rev-vdW-DF2 predicts that the saddle point for N migration into the Ni/Si-terminated (010) surface of NiSi (axes b < a < c, 1.7 N atoms/nm², between its most stable site up to 2.15 Å deep and that 2.15 to 4.3 Å deep) (remark: the saddle leads to a state with a displaced host atom) has a largest displacement of a host atom of 1.87 Å and a strain energy of the host lattice of 2.17 eV. ωB97M-V/SMD//B3LYP-D4 predicts that aqueous-phase Si–N bond breaking by HF in silicon nitride modeled by the Si(NH<sub>2</sub>)<sub>3</sub>-NH<sub>2</sub> cluster (2 further explicit waters, etchant at 1 mol/L, associative path) (remark: this method missed its lab check) has an electronic energy of the reactant complex relative to the separated reactants of -58.8 kJ/mol, an electronic energy of the first transition state relative to the separated reactants (Si-F forms) of -46.8 kJ/mol, an electronic energy of the first intermediate relative to the separated reactants (adduct) of -117.3 kJ/mol, an electronic energy of the second intermediate relative to the separated reactants (adduct) of -117.4 kJ/mol, an electronic energy of the second transition state relative to the separated reactants (Si-N breaks) of -89.6 kJ/mol and an electronic energy of the product complex relative to the separated reactants of -160.3 kJ/mol.